Task: estimate the MS2 result for a zirconium dopant on a titanium site in TiTaAl4 (Amm2) (25% Zr substitution).
Answer: average DOS within approximately ±0.4 eV of the Fermi level 0.408 states/eV per atom

Task: estimate the PBEsol result for the (100) surface of AgNiIn (I4mm) (4.7 Å film).
Answer: work function φ 4.38 eV

Q: What does PBE give for tetragonal ZrO2(100) surface (d_slab = 7.2 Å)?
A: The computed bandgap is 3.48 eV.
When bulk ZrO2 (tetragonal, P42/nmc) is measured, the band gap is 5.8 eV.

Task: estimate the PBEsol result for corundum-type Ga2O3(0001) surface (d_slab = 11.2 Å).
Answer: average distance from each atom to its closest neighbor 1.888 Å, slab thickness d between the centres of the outermost atoms 9.144 Å and min. internuclear distance 1.780 Å